| Compound | Functional | Remark | Thermochemical threshold energy at 0 K [eV] |
|---|---|---|---|
| gas-phase ion-pair formation e⁻ + Mg(allyl) → Mg⁺ + allyl⁻ + e⁻ | ωB97M-V//ωB97X-D3(BJ) | not checked against measurements | 7.59 |